Simulation summary

With r²SCAN+rVV10//rev-vdW-DF2, we obtain for Mo(CH₂CHCH₂)₄(ads) → Mo(CH₂CHCH₂)₃(CH₂CHCH)(ads) + H(ads) on Mo(110) at a NH precoverage of 9.1 nm⁻² (A = 1.75 nm²) (remark: the same calculation in rev-vdW-DF2 missed its lab check on clean surfaces' barriers; the layer has a lower arrangement that the search missed; the layer rearranges into a higher form than its reference, and a lower one may exist; a lower path may have been missed; any barrier to entering the layer is left out) an ETS relative to the gas-phase reactant of -0.96 eV.
Calculations on an O atom (bonded to 2 In and 2 Ga; 2.92 Å from the defect) at interstitial H (charge +1; as a hydroxyl; nearest metals Ga at 2.4 Å, Ga at 2.4 Å, Ga at 2.4 Å, In at 2.8 Å and In at 2.9 Å) in non-crystalline In-Ga oxide of metal composition In:Ga = 2:1 with r2SCAN (remark: such values missed their lab check; a learned potential made the glass) yield a ¹⁷O quadrupolar coupling constant C_Q of 1.71 MHz and a quadrupolar asymmetry parameter ηQ of 0.48.
Calculations on a free-standing 0.63 nm diameter [001] nanowire of Pt2Si (I4/mmm) (12 atoms per repeat, as Pt8Si4, 300 K, current along the wire) with PBEsol on rescaled r²SCAN geometries (remark: not checked against measurements) yield a G_ball of 2.98 G₀, a ballistic electrical conductance divided by cross-section area of 0.747 ×10¹⁵ S/m², a (G_bal/A)/(G_bal/A)_bulk of 0.745 and a conductivity relative to bulk at the same constant relaxation time of 0.239.
With LAK on r²SCAN geometries, we obtain for an O atom (bonded to 1 In and 3 Zn; 2.97 Å from the defect) at an O vacancy holding two H (charge +2; as one H on metal and a hydroxyl; the missing O was bonded to 4 Zn; nearest metals Zn at 1.7 Å, Zn at 2.0 Å, Zn at 2.2 Å, Zn at 2.6 Å and In at 3.1 Å) in non-crystalline In-Zn oxide of metal composition In:Zn = 1:5 (remark: such values missed their lab check; a learned potential made the glass; includes a lasting rearrangement of the glass) a ¹⁷O quadrupolar coupling constant C_Q of -1.53 MHz.
With r²SCAN on r²SCAN+rVV10 geometries, we obtain for a surface Si atom (bonded to H and 3 C; level with the adsorbate-free surface's top heavy atom) beside reacted PH3 (split into PH2 (on C) and H (on Si)) on clean hexagonal 4H-SiC(11-20) (adsorption density 0.93 nm⁻²) (remark: other products may be lower) a ground-state QTAIM charge of Si of 2.73 e and a Bader charge on Si in the core-hole state, including the charge of the hole of 1.81 e.
Calculations on an O atom (bonded to 3 Ga; 3.78 Å from the defect) at an O vacancy (charge +2; the missing O was bonded to 1 In and 2 Ga; nearest metals Ga at 2.4 Å, In at 2.5 Å, Ga at 2.5 Å, In at 3.1 Å and Ga at 3.6 Å) in amorphous In-Ga oxide (In:Ga = 1:2) with LAK on r²SCAN geometries (remark: such values missed their lab check; a learned potential made the glass; includes a lasting rearrangement of the glass) yield a ¹⁷O quadrupolar coupling constant C_Q of 6.45 MHz.
With RPBE, we obtain for a perfect crystal of hcp Ru (uniaxially strained normal to (20-21) at 0 K, clamped laterally, no shear deformation, smallest cell, slip suppressed by construction) (remark: not checked against measurements) a highest normal stress reached in ideal tensile deformation of 43.3 GPa.
Calculations on the gas-phase protolysis BH(CH3)2 + H2 → BH2CH3 + CH4 with PW6B95-D3(BJ)//ωB97X-D3(BJ) (remark: the same calculation in ωB97M-V missed its lab check on activation energies) yield an activation enthalpy ΔH‡ at 298 K for the singlet pathway from isolated reactants of 93.1 kJ mol⁻¹.
With r2SCAN, we obtain for a Ru substitutional on Al in cubic ordered Ga₀.₈₇₅Al₀.₁₂₅As (F-43m) (alloy with an ordered atomic arrangement) (remark: this charge state isn't settled) a nearest-neighbour Ru–As distance, charge state -1 of 2.36 Å and a Ru off-site displacement, q = -1 of 0.15 Å.
Calculations on trigonal stannic sulfide (P-3m1) (1T polytype, uniaxial tension along [10-10], all other stress components relaxed) with rev-vdW-DF2 (remark: past the first instability in r2SCAN+rVV10) yield a true tensile stress at 15% strain of 9.63 GPa, a true tensile stress at 17.5% strain of 9.82 GPa, a true tensile stress at 20% strain of 9.59 GPa and a true tensile stress at 22.5% strain of 9.01 GPa.
With RPBE//rev-vdW-DF2, we obtain for AlH(CH₃) on dmap-precovered (2.2 nm⁻²) Al-terminated θ-CuAl₂(001) (1.83 nm² cell, dmap: 1-dimethylamino-2-propoxide) (remark: the same calculation in rev-vdW-DF2 missed its lab check on clean surfaces; the surface itself rearranges; the clean surface's cell may differ in width) a change in adsorption energy relative to the clean surface (positive = weaker binding) of 0.26 eV.
With RPBE, we obtain for Si at the fcc Cu Σ7 (321)[-111] symmetric tilt GB (1 solute atom per 0.96 nm²) (remark: the same calculation in r2SCAN missed its lab check) a ΔE_seg for the most stable segregation site, bulk Cu substitutional reference (negative = attractive) of -0.38 eV.